Simulation summary

Ti3VO8 (Cmmm), neutral Ti vacancy (site 1 of 2), 24-atom cell
functional: PBEsol
remark: doubtful
near-Fermi-level density of states (DOS, window half-width ≈ 0.4 eV): 0.313 states/eV per atom
spin polarisation in the vicinity of the Fermi level: -26.80 %

zinc-blende AlP (F-43m), Mg substituting for Al, 1 in 16
functional: PBEsol
cell parameter a: 5.487 Å
mean distance between the dopant and its 4 nearest neighbours: 2.491 Å
atomic volume change ΔΩ/Ω_0: 1.019 %

Ba3Sr (P63/mmc), neutral Ba vacancy, 24-atom cell, Sr-rich
functional: PBEsol
defect formation energy: 1.16 eV

Al4 Co1 La1 (Pmma), neutral Al vacancy (V_Al) (next to 2 Co), vs. pure elements, 24 atoms/cell
functional: PBEsol
defect formation energy: 2.29 eV

ordered Zr0.5Ti0.5Si2 (Amm2), neutral Si vacancy (V_Si) (site 3 of 4), periodic cell with 54 atoms
functional: r2SCAN
near-Fermi-level density of states (DOS, window half-width ≈ 0.4 eV): 0.248 states/eV per atom

Li4 Sr1 (P63/mmc), neutral Sr vacancy (V_Sr), 30-atom supercell, Li-rich conditions
functional: vdW-DF
remark: doubtful: it includes the strain energy of another functional's geometry
defect formation energy: 1.43 eV

R8 Si (R-3), (11-20) facet, 16.4-Å-thick slab passivated with hydrogen
functional: PBEsol
surface formation energy with respect to the bulk and H2 molecules: 0.176 J/m^2

O1 Sb2 Te2 (C2/m), atomically thin sheet, 1 ML
functional: PBE+D3(BJ)
computed direct band gap: 0.902 eV